HSE predicts that the oxygen–hydrogen complex (O_i–H_i) in monoclinic HfO2 (spin state with total moment 1 μB for defect charge -2 and 0 μB for defect charge -3, metastable form of the defect at charge -3) (remark: one charge is never the lowest (negative U); the pair isn't bound at some charges; such energies were too low in their lab check) has a vertical absorption energy for exciting an electron from the defect at charge -3 to the conduction band of 4.78 eV.
HSE predicts that substitutional nitrogen on the oxygen site (NO) in ordered Hf0.5Zr0.5O2 [#7] (O site, CN = 1 Hf + 2 Zr, ⟨d⟩ = 2.11 Å, M = 0 μB (q = +3) and 1 μB (q = +2), metastable geometry for q = +2) (remark: it has rearranged away from the named sites; a lower electronic state was found; the host also self-traps holes; such energies were too low in their lab check) has a vertical optical transition energy for hole ionization at q = +3 of 5.27 eV.
HSE predicts that substitutional nickel on the yttrium site (NiY) in bixbyite Y2O3 (Y site with 6 O ligands, mean bond length 2.28 Å, net spin moment 2 μB when the charge is -1 and 1 μB when it is -2, metastable geometry at charge -1) (remark: such energies were too low in their lab check) has a vertical absorption energy for exciting an electron from the defect at charge -2 to the conduction band of 2.78 eV.
HISS gives the vacancy–vacancy complex (VO–VO) in alpha-quartz SiO2 (spin state with total moment 0 μB for defect charge 0 and 1 μB for defect charge -1, metastable form of the defect at charge 0) (remark: such values missed their lab check) a vertical absorption energy for exciting an electron from the defect at charge -1 to the conduction band of 2.65 eV and a vertical emission energy for radiative hole capture at charge state -1 of 6.32 eV.
DD-r2SCAN predicts that substitutional beryllium on the gallium site (BeGa) in beta-Ga2O3 (Ga site with 4 O ligands, mean bond length 1.84 Å, net spin moment 2 μB when the charge is +1 and 1 μB when it is 0) (remark: the same atoms are lower as another defect; the host also self-traps holes; such values missed their lab check) has a vertical optical transition energy for hole ionization at q = +1 of 2.83 eV.
HSE gives the vacancy–hafnium complex (VO–HfIn) in bixbyite In2O3 (In site with 6 O ligands, mean bond length 2.19 Å, net spin moment 1 μB when the charge is +2 and 0 μB when it is +1) (remark: the pair isn't bound at some charges; such energies were too low in their lab check) a vertical absorption energy for exciting an electron from the defect at charge +1 to the conduction band of 1.02 eV.